First-principles data

When an In atom (bonded to 6 O; to 5 O without the defect; 2.57 Å from the defect) at an O vacancy holding two H (charge +2; as one H on metal and a hydroxyl; the missing O was bonded to 2 Ga and 1 Zn; nearest metals Ga at 1.9 Å, Ga at 1.9 Å, Zn at 2.6 Å, In at 3.6 Å and Ga at 3.8 Å) in reduced-density amorphous InGaZnO4 (ρ = 5.24 g cm⁻³) is calculated with HSE06 on r²SCAN geometries (remark: such values missed their lab check, which had only other elements; a learned potential made the glass; the sign means little, as η is near 1), the quadrupole coupling C_Q of ¹¹⁵In is 314 MHz.